Crystal  System  Functional  Remark  Result
β-Si3N4(10-10) with 4.5 NH2 and 4.5 NH per nm²  band of the rock of NH2 bonded to Si (6 modes per cell), 1.3 nm² cell  HSE06-D3(BJ)  such values missed their lab check in r2SCAN+rVV10  harmonic wavenumber (intensity-weighted mean) 952 cm-1
elemental silicon  complex of carbon on a lattice site and interstitial cobalt, charge 0, C2v symmetry, local vibrational mode: the 2nd highest of 3 found about its light atoms  PBEsol at r²SCAN's lattice  further local modes may be missing  harmonic wavenumber (64-site cell, one k-point) 603 cm-1
monoclinic hafnium dioxide  complex of an oxygen vacancy and interstitial hydrogen, charge -2, at a 4-fold site of O, C1 symmetry, local vibrational mode: the highest of 3  PBEsol at r²SCAN's lattice  -  harmonic wavenumber 1445 cm-1
amorphous SiO2 with 4.1 OH per nm²  band of the bend of OH bonded to Si (the higher in wavenumber of 2 such; one mode per cell) at the reacting site before the step O-H* + O-SiH3* → (O)2SiH2* + H2 (earlier: SiH3(NiPr2) binds at O-H and loses NiPr2 as HNiPr2), 1.5 nm² cell  rev-vdW-DF2  such values missed their lab check in r2SCAN+rVV10; one small patch, and a learned potential made the glass  harmonic wavenumber 1108 cm-1